Task: estimate the DFT-r2SCAN result for γ′-Fe3PtN (species: N2).
Answer: energy required to liberate one N2 molecule 0.54 eV per molecule and first-stage gravimetric N2 release capacity 3.7 %

Q: What does DFT-r2SCAN give for SrGaN (space group P4/nmm, #129) (species: N2)?
A: The energy required to liberate one N2 molecule is 1.91 eV per molecule and the first-stage gravimetric N2 release capacity is 3.3 %.